Simulation summary

At the PBEsol on r2SCAN geometries level, one impact of a neutral 50 eV Ar atom on hydroxylated (-111) surface of monoclinic HfO2, with 2.3 terminal and 2.3 bridging OH per nm², after 3.1 OH per nm² have been exchanged for Cl (normal impact, aimed 0.1 Å from the top Hf atom, perpendicular distances of the path 1.87 Å to O level with the top and 0.10 Å to Hf 1.0 Å below the top, slab temperature 0 K) (remark: not checked against measurements; the pseudopotentials make the closest collision's repulsion too high; one trajectory, not a mean; too near zero to tell its sign) shows an E_final − E_initial (relaxed slab + outgoing species at rest vs. untouched slab + free projectile) of 0.13 eV. According to RPBE on r2SCAN geometries, one impact of a neutral 75 eV Ar atom on clean (100) surface of silicon with buckled dimers in a p(2×2) arrangement (perpendicular impact, aimed 1.79 Å laterally from a surface Si atom at the very top and 0.84 Å from a deeper Si atom 1.4 Å beneath the top, 0 K slab) (remark: not checked against measurements; the slab is thin for this impact; not converged with the k-mesh; one trajectory, not a mean) has an E_final − E_initial (relaxed slab + outgoing species at rest vs. untouched slab + free projectile) of 11.10 eV. At the r²SCAN level, one impact of a neutral 50 eV Ar atom on uncovered Ru(0001) substrate (perpendicular impact, aimed 0.77 Å laterally from a surface Ru atom at the very top and 1.30 Å from a deeper Ru atom 2.0 Å beneath the top, 0 K slab) (remark: not checked against measurements; one trajectory, not a mean) shows an E_final − E_initial (relaxed slab + outgoing species at rest vs. untouched slab + free projectile) of 3.77 eV. At the PBEsol on r2SCAN geometries level, one impact of a neutral 50 eV Ar atom on β-Si3N4(0001) with 6.0 NH2 and 6.0 NH per nm², after adding 2.7 HCl per nm² (incident along the normal, on a line that passes 1.67 Å from Cl 1.9 Å above the top and 1.51 Å from H 0.5 Å above the top, slab at 0 K) (remark: not checked against measurements; a longer run might end differently; one trajectory, not a mean) shows a net reaction energy of the Ar impact, relaxed slab with Ar and all ejecta at rest, against the untouched slab and free projectile of 11.20 eV.